Crystal & Case & Functional & Remark & ΔE$_{B}$(Al 2p3/2) relative to the substrate line [eV] \\
\hline
non-crystalline Al$_{2}$O$_{3}$ carrying 7.2 OH per nm² of surface & surface Al atom (bonded to 5 O, and to N of the adsorbate; 1.8 Å below the adsorbate-free surface's top heavy atom) beside intact adsorbed W(NtBu)2(NMe2)2, adsorbate coverage of 0.45 per nm² & HSE06 ΔSCF on r2SCAN+rVV10 geometries & its lab check passed, but had no case like this; one small patch, and a learned potential made the glass; the surface is metastable, as it has a lower form; at best metastable, as a reacted form is lower & 0.24 \\